{"compound": "MgAl2Se4 spinel", "method": "DFT-r2SCAN", "net magnetization [μ_B/atom]": 0.0}
{"compound": "lead mercury telluride PbHg3Te4", "space_group": "I-42m", "method": "r2SCAN+rVV10", "net magnetization [μ_B/atom]": 0.0}
{"compound": "magnesium titanium oxide MgTiO", "space_group": "P3m1", "method": "r2SCAN+rVV10", "net magnetization [μ_B/atom]": 0.0}
{"compound": "Hf3Mn2Ir", "space_group": "P-3m1", "method": "DFT-r2SCAN", "net magnetization [μ_B/atom]": 0.9}
{"compound": "Tl2Hf3Se4Br6", "space_group": "P-3", "method": "r2SCAN+rVV10", "net magnetization [μ_B/atom]": 0.0}
{"compound": "Mg2SiC2", "space_group": "Ibam", "method": "HSEsol", "net magnetization [μ_B/atom]": 0.0}
{"compound": "Ba2AlAsO6", "space_group": "Fm-3m", "method": "DFT-r2SCAN", "net magnetization [μ_B/atom]": 0.0}
{"compound": "cesium rubidium nickel oxide Cs3RbNi4O8", "space_group": "Cm", "method": "DFT-r2SCAN", "net magnetization [μ_B/atom]": 0.0}